Simulation summary

Within r²SCAN+rVV10, InMgCsSb₂ (#119) is found to have a density of 4.97 g/cm³ and a cohesive energy of 2.74 eV/atom.
AlSiCN (#156) was studied in r²SCAN+rVV10, where its density equals 3.18 g/cm³ and its cohesive energy equals 5.76 eV/atom.
Ca3PbTi4O12 (Pm) was studied in r²SCAN+rVV10, where its density equals 5.18 g/cm³, its energy above competing phases equals 17 meV/atom and its cohesive energy equals 6.45 eV/atom.
Within r²SCAN+rVV10, ZrZnTe (#129) is found to have a density of 7.26 g/cm³, an energy above competing phases of 238 meV/atom, a cohesive energy of 3.90 eV/atom and a states at Fermi level of 0.83 per eV per atom.